{"compound": "(101)-oriented alpha-cristobalite SiO2 with a silanol number of 4.9 OH/nm2 (all single silanols)", "system": "reaction O-H* + ScCp3 → O-Sc(C5H5)2* + CpH (first ligand exchange), 1.63 nm² cell", "method": "transition-state theory on rev-vdW-DF2//r2SCAN+rVV10", "remark": "r2SCAN+rVV10 missed its lab check on barriers", "log10 of the rate constant of crossing the barrier in s⁻¹ (from the adsorbed state, 100 °C)": 10.3, "log10 of the rate constant of crossing the barrier in s⁻¹ (from the adsorbed state, 200 °C)": 10.8, "log10 of the rate constant of crossing the barrier in s⁻¹ (from the adsorbed state, 300 °C)": 11.2, "log10 of the rate constant of crossing the barrier in s⁻¹ (from the adsorbed state, 400 °C)": 11.4}
{"compound": "amorphous Si3N4 with 4.3 NH2 and 4.3 NH per nm²", "system": "etch step (*N)3Si(NH2) + HF(g) + HF(g) → (*N)2SiF(NH2) + *NH + HF(g) (HF breaking the Si-N back bond, with a second HF as the proton's relay), at a site where one Si atom starts bonded to N at 1.73, N at 1.73, N at 1.79, N at 1.79 Å, 1.16 nm² cell", "method": "transition-state theory on HSE06-D3(BJ)//r2SCAN+rVV10", "remark": "r2SCAN+rVV10 missed its lab check on barriers; a higher saddle may lie on the way; its edge-sharing tetrahedra may be unusually reactive; one patch of a glass that a learned potential made; one site of one small amorphous model; the saddle may be that of another motion; the surface is metastable, as it has a lower form", "log10 of the rate constant of crossing the barrier in s⁻¹ (from the adsorbed state, 25 °C)": -2.0, "log10 of the rate constant of crossing the barrier in s⁻¹ (from the adsorbed state, 250 °C)": 4.2, "log10 of the rate constant of crossing the barrier in s⁻¹ (from the adsorbed state, 600 °C)": 7.5}